1. TaPd$_{6}$Au (space group P4/mmm): r2SCAN ρλ along the worst axis 20.8 ×10⁻¹⁶ Ω m²